Simulation summary

At the r2SCAN level, CdS4Y2 thiospinel shows a highest hole effective mass in any crystal direction of 1.09 m_e, an energy separation between the highest and second-highest valence bands at the VBM k-point of 0.00 eV and a p-type Nv*K* of 4.0.

According to r2SCAN, LuOI [P4/nmm] has a highest hole effective mass in any crystal direction of 4.26 m_e, an energy separation between the highest and second-highest valence bands at the VBM k-point of 0.24 eV, a closest approach in energy of the next band to the lowest conduction band in the vicinity of the CBM of 0.00 eV, a minimum energy spacing between the highest and second-highest valence bands near the band edge of 0.00 eV, a larger of mean me* and mean mh* at the r²SCAN level of 2.00 m_e and a r2SCAN ratio of the larger to the smaller of the average electron and hole effective masses of 3.02.

According to r2SCAN+rVV10, ISbSe [Pnma] has a highest hole effective mass in any crystal direction of 1.571 m_e, an energy separation between the highest and second-highest valence bands at the VBM k-point of 0.09 eV and a limited conduction-band density-of-states mass of 1.03 m_e.

According to r2SCAN, Ac2CaO3Te [C2/m] (remark: or more) has a highest hole effective mass in any crystal direction of 50 m_e.

According to r2SCAN+rVV10, BrCr2ISe2 [Ama2] has a highest hole effective mass in any crystal direction of 8.78 m_e, an energy separation between the highest and second-highest valence bands at the VBM k-point of 0.46 eV, a closest approach in energy of the next band to the lowest conduction band in the vicinity of the CBM of 0.08 eV and a minimum energy spacing between the highest and second-highest valence bands near the band edge of 0.14 eV.

At the r2SCAN level, the indium bromide InBr [Cmcm] shows a highest hole effective mass in any crystal direction of 1.04 m_e, an energy separation between the highest and second-highest valence bands at the VBM k-point of 1.35 eV, a closest approach in energy of the next band to the lowest conduction band in the vicinity of the CBM of 1.13 eV, a minimum energy spacing between the highest and second-highest valence bands near the band edge of 1.16 eV, an abs(Ec↑ − Ec↓) of 0.00 eV and an abs(Ev↑ − Ev↓) of 0.00 eV.

At the r2SCAN level, MgNH [P4/nmm] shows a highest hole effective mass in any crystal direction of 2.94 m_e, an energy separation between the highest and second-highest valence bands at the VBM k-point of 0.00 eV, a closest approach in energy of the next band to the lowest conduction band in the vicinity of the CBM of 1.72 eV, a minimum energy spacing between the highest and second-highest valence bands near the band edge of 0.00 eV and an average in-plane electron effective mass (r2SCAN) of 0.29 m_e.

At the r2SCAN+rVV10 level, Cu2ICl [I-42d] shows a highest hole effective mass in any crystal direction of 1.44 m_e, an energy separation between the highest and second-highest valence bands at the VBM k-point of 0.00 eV, a closest approach in energy of the next band to the lowest conduction band in the vicinity of the CBM of 1.80 eV and a minimum energy spacing between the highest and second-highest valence bands near the band edge of 0.00 eV.

According to r2SCAN+rVV10, the indium aluminum antimonide InAl3Sb4 [I-42m] has a highest hole effective mass in any crystal direction of 0.38 m_e, an energy separation between the highest and second-highest valence bands at the VBM k-point of 0.00 eV, a closest approach in energy of the next band to the lowest conduction band in the vicinity of the CBM of 0.19 eV, a minimum energy spacing between the highest and second-highest valence bands near the band edge of 0.00 eV, an abs(Ec↑ − Ec↓) of 0.00 eV and an abs(Ev↑ − Ev↓) of 0.00 eV.

At the r2SCAN+rVV10 level, Cl2IIn3 [C2/m] shows a highest hole effective mass in any crystal direction of 1.89 m_e, an energy separation between the highest and second-highest valence bands at the VBM k-point of 1.33 eV, a closest approach in energy of the next band to the lowest conduction band in the vicinity of the CBM of 0.33 eV, a minimum energy spacing between the highest and second-highest valence bands near the band edge of 0.45 eV and an average effective mass of the heavier carrier of 0.40 m_e.

According to r2SCAN+rVV10, As4FeGa4Se [Cm] has a highest hole effective mass in any crystal direction of 16.2 m_e, an energy separation between the highest and second-highest valence bands at the VBM k-point of 0.17 eV, a closest approach in energy of the next band to the lowest conduction band in the vicinity of the CBM of 0.22 eV and a minimum energy spacing between the highest and second-highest valence bands near the band edge of 0.07 eV.

According to a calculation of effective masses (r2SCAN on HSE06's structure, without spin-orbit coupling), Sr2PdO3 [Immm] (remark: or more) has a highest hole effective mass in any crystal direction of 50 m_e.

According to r2SCAN, the barium zinc tin sulfide BaZnSnS4 [I-4] has a highest hole effective mass in any crystal direction of 2.48 m_e, a density of states effective mass of holes mdh of 1.81 m_e, an energy separation between the highest and second-highest valence bands at the VBM k-point of 0.61 eV, a minimum energy spacing between the highest and second-highest valence bands near the band edge of 0.47 eV, a mean effective mass ratio max(me*, mh*)/min(me*, mh*) of 3.39 and an average effective mass of the heavier carrier of 1.79 m_e.

According to r2SCAN+rVV10, Bi2IInSe4 [R3m] has a highest hole effective mass in any crystal direction of 13.13 m_e, an energy separation between the highest and second-highest valence bands at the VBM k-point of 0.45 eV, a closest approach in energy of the next band to the lowest conduction band in the vicinity of the CBM of 0.52 eV, a minimum energy spacing between the highest and second-highest valence bands near the band edge of 0.39 eV and an average in-plane hole effective mass of 1.36 m_e.

At the r2SCAN level, Ba2Cd(BO3)2 [C2/m] shows a highest hole effective mass in any crystal direction of 8.87 m_e, an energy separation between the highest and second-highest valence bands at the VBM k-point of 0.23 eV, a closest approach in energy of the next band to the lowest conduction band in the vicinity of the CBM of 1.01 eV and a minimum energy spacing between the highest and second-highest valence bands near the band edge of 0.09 eV.

At the r2SCAN level, the lithium silver palladium chloride LiAgPdCl6 [P312] shows a highest hole effective mass in any crystal direction of 1.05 m_e, an energy separation between the highest and second-highest valence bands at the VBM k-point of 0.66 eV, a heaviest directional mass among electrons and holes of 1.05 m_e and a maximum DOS mass md* of the two carrier types of 1.50 m_e.

At the r2SCAN level, NaS2Sb [R-3m] shows a highest hole effective mass in any crystal direction of 2.07 m_e, a density of states effective mass of holes mdh of 6.18 m_e, an energy separation between the highest and second-highest valence bands at the VBM k-point of 1.52 eV and a minimum energy spacing between the highest and second-highest valence bands near the band edge of 1.32 eV.

According to r2SCAN+rVV10, the rubidium tin oxide Rb2Sn2O3 [Pmmn] has a highest hole effective mass in any crystal direction of 0.40 m_e, an energy separation between the highest and second-highest valence bands at the VBM k-point of 0.97 eV, a closest approach in energy of the next band to the lowest conduction band in the vicinity of the CBM of 0.01 eV, a minimum energy spacing between the highest and second-highest valence bands near the band edge of 0.86 eV and an average effective mass of the heavier carrier of 0.48 m_e.

At the r2SCAN level, alpha-quartz GeO2 [P3121] shows a highest hole effective mass in any crystal direction of 13.73 m_e and an energy separation between the highest and second-highest valence bands at the VBM k-point of 0.15 eV.

According to r2SCAN+rVV10, Br2HgSe2Zn2 [P-4m2] has a highest hole effective mass in any crystal direction of 4.77 m_e, an energy separation between the highest and second-highest valence bands at the VBM k-point of 0.00 eV, a closest approach in energy of the next band to the lowest conduction band in the vicinity of the CBM of 2.12 eV, a minimum energy spacing between the highest and second-highest valence bands near the band edge of 0.00 eV and an average in-plane electron effective mass of 0.18 m_e.

According to r2SCAN, B2Cd3O6 [Pnnm] has a highest hole effective mass in any crystal direction of 3.65 m_e, an energy separation between the highest and second-highest valence bands at the VBM k-point of 0.80 eV, a closest approach in energy of the next band to the lowest conduction band in the vicinity of the CBM of 1.85 eV, a minimum energy spacing between the highest and second-highest valence bands near the band edge of 0.52 eV, an abs(Ec↑ − Ec↓) of 0.00 eV and an abs(Ev↑ − Ev↓) of 0.00 eV.

At the r2SCAN level, ClInO [Pmmn] shows a highest hole effective mass in any crystal direction of 14.85 m_e, an energy separation between the highest and second-highest valence bands at the VBM k-point of 0.00 eV, a closest approach in energy of the next band to the lowest conduction band in the vicinity of the CBM of 2.54 eV, a minimum energy spacing between the highest and second-highest valence bands near the band edge of 0.00 eV, an abs(Ec↑ − Ec↓) of 0.00 eV and an abs(Ev↑ − Ev↓) of 0.00 eV.

At the a calculation of effective masses (r2SCAN on HSE06's structure, without spin-orbit coupling) level, the strontium hafnium nitride SrHfN2 [P4/nmm] shows a highest hole effective mass in any crystal direction of 13.27 m_e, an energy separation between the highest and second-highest valence bands at the VBM k-point of 0.00 eV, a closest approach in energy of the next band to the lowest conduction band in the vicinity of the CBM of 0.61 eV and a minimum energy spacing between the highest and second-highest valence bands near the band edge of 0.00 eV.

At the r2SCAN+rVV10 level, GaPS3Se [P21/c] shows a highest hole effective mass in any crystal direction of 3.10 m_e, an energy separation between the highest and second-highest valence bands at the VBM k-point of 0.27 eV, a closest approach in energy of the next band to the lowest conduction band in the vicinity of the CBM of 0.01 eV, a minimum energy spacing between the highest and second-highest valence bands near the band edge of 0.12 eV, an abs(Ec↑ − Ec↓) of 0.00 eV and an abs(Ev↑ − Ev↓) of 0.00 eV.